{"formula": "amorphous Si3N4 with 4.3 NH2 and 4.3 NH per nm²", "case": "H2 adsorbed on a full inhibitor layer of benzotriazole (bound by benzotriazole + NH2* → C6H4N3* + NH3; 3.4 per nm²), 1.16 nm² cell", "xc": "HSE06-D3(BJ)//r2SCAN+rVV10", "remark": "r2SCAN+rVV10 missed its lab check on layers' densities and losses; one patch of a glass that a learned potential made; the slab has a lower form", "molecular adsorption energy (negative if bound) [eV]": -0.14}
{"formula": "bare Ru(0001)", "case": "HfI4 adsorbed on a full inhibitor layer of butylphosphonic acid (bound by BuPO3H2 → PC4H10O3* + ½ H2; 5.7 per nm²), 1.57 nm² cell", "xc": "r2SCAN+rVV10", "remark": "not checked against measurements; the reference layer relaxed to a lower form", "molecular adsorption energy (negative if bound) [eV]": -0.53}
{"formula": "OH-terminated amorphous SiO2 (4.1 OH nm⁻²)", "case": "MoO2Cl2 adsorbed on a full inhibitor layer of trimethoxy(phenyl)silane (bound by SiPh(OMe)3 + H* → SiC8H11O2* + CH4O; 2.1 per nm²), 1.45 nm² periodic slab model", "xc": "rev-vdW-DF2//r2SCAN+rVV10", "remark": "not checked against measurements; one patch of a glass that a learned potential made; the slab has a lower form", "molecular adsorption energy (negative if bound) [eV]": -0.40}
{"formula": "amorphous Al2O3 with 7.2 OH per nm²", "case": "MoO2Cl2 adsorbed on a full inhibitor layer of benzotriazole (bound by benzotriazole + OH* → C6H4N3* + H2O; 3.6 per nm²), less one molecule per cell,, 1.11 nm² cell", "xc": "ωB97M-V//r2SCAN+rVV10", "remark": "not checked against measurements; includes a rearrangement of the surface; one patch of a glass that a learned potential made; the slab has a lower form", "molecular adsorption energy (negative if bound) [eV]": -1.33}
{"formula": "clean W(110)", "case": "HfCl4 adsorbed on a full inhibitor layer of 1,3-dimethylimidazol-2-ylidene (bound by IMe → C5H7N2* + ½ H2; 3.4 per nm²), less one molecule per cell,, 1.48 nm² periodic slab model", "xc": "optB88-vdW//r2SCAN+rVV10", "remark": "not checked against measurements; a better pose may have been missed", "molecular adsorption energy (negative if bound) [eV]": -0.77}
{"formula": "clean C54-TiSi2(001)", "case": "butanal adsorbed, 1.57 nm² periodic slab model", "xc": "RPBE//r2SCAN+rVV10", "remark": "not checked against measurements; the adsorbed molecule has a nearly broken bond; the slab has a lower form", "molecular adsorption energy (negative if bound) [eV]": -1.17}
{"formula": "Cu2O(100) with 5.6 bridging OH per nm² (a model of copper's native oxide), carrying the product of Ru(EtCp)2 → C14H17Ru* + H* (by C-H scission, and then H2O leaves to the gas, taking the surface's OH with it)", "case": "H2 adsorbed, 1.43 nm² periodic slab model", "xc": "rev-vdW-DF2//r2SCAN+rVV10", "remark": "not checked against measurements; the precursor's own reaction is doubtful; the reference surface relaxed to a lower form", "molecular adsorption energy (negative if bound) [eV]": -0.10}
{"formula": "clean Cu(111)", "case": "WCl5 adsorbed, 0.88 nm² periodic slab model", "xc": "r2SCAN+rVV10", "molecular adsorption energy (negative if bound) [eV]": -2.83}